Simulation summary

| compound | case | theory | shortest bond from adsorbate Br to surface Al [Å] |
|---|---|---|---|
| Br atom adsorbed on bare NiAl(110) | adsorbate loading of 1.08 per nm² | RPBE | 2.55 |